| compound | symmetry | theory | result |
|---|---|---|---|
| Tl4CoBr6 | Cc, no. 9 | r2SCAN+U+rVV10 | mean energy of the filled bromine 4p states measured from the valence band edge -1.82 eV |
| Mn3SnBr8 | R-3m, no. 166 | r2SCAN+U+rVV10 | mean energy of the filled bromine 4p states measured from the valence band edge -2.95 eV |
| K2SrThTe4 | P2/m | r2SCAN+rVV10 | mean energy of the filled tellurium 5s states measured from the valence band edge -9.72 eV; per-atom electron population of the occupied Te(5p) states 4.9; mean energy of the filled tellurium 5p states measured from the valence band edge -1.29 eV |
| Na2MnSn2S6 | C2/m, no. 12 | r2SCAN | mean energy of the filled sulfur 3p states measured from the valence band edge -2.75 eV |
| NaAuNpSe3 | Cmcm, no. 63 | r2SCAN+rVV10 | mean energy of the filled selenium 4p states measured from the valence band edge -2.47 eV |
| Cs2CeHgCl6 | Pmmn, no. 59 | r2SCAN+rVV10 | mean energy of the filled mercury 5d states measured from the valence band edge -4.31 eV; per-atom electron population of the occupied Cl(3p) states 5.4; mean energy of the filled chlorine 3p states measured from the valence band edge -2.58 eV |
| AgAlTeS | I2_12_12_1, no. 24 | r2SCAN+rVV10 | mean energy of the filled tellurium 5p states measured from the valence band edge -2.45 eV; per-atom electron population of the occupied S(3p) states 4.8; mean energy of the filled sulfur 3p states measured from the valence band edge -3.56 eV |
| Pb2CdSnCl8 | P2/m, no. 10 | r2SCAN+rVV10 | mean energy of the filled tin 5s states measured from the valence band edge -4.50 eV; per-atom electron population of the occupied Sn(5p) states 1.3; per-atom electron population of the occupied Cl(3p) states 5.5; mean energy of the filled chlorine 3p states measured from the valence band edge -2.55 eV |
| CsBiHgBr6 | P312, no. 149 | r2SCAN+rVV10 | mean energy of the filled mercury 5d states measured from the valence band edge -5.26 eV; per-atom electron population of the occupied Br(4p) states 5.5; mean energy of the filled bromine 4p states measured from the valence band edge -1.20 eV |
| PtU2S4 | Fdd2, no. 43 | r2SCAN | mean energy of the filled sulfur 3p states measured from the valence band edge -3.54 eV |
| Y2Ag2Te3Se | Cm, no. 8 | r2SCAN+rVV10 | mean energy of the filled tellurium 5p states measured from the valence band edge -2.68 eV; per-atom electron population of the occupied Se(4p) states 4.8; mean energy of the filled selenium 4p states measured from the valence band edge -3.14 eV |
| Gd2TeSe2 | Immm | r2SCAN+rVV10 | mean energy of the filled tellurium 5p states measured from the valence band edge -1.30 eV; per-atom electron population of the occupied Se(4p) states 4.6; mean energy of the filled selenium 4p states measured from the valence band edge -2.01 eV |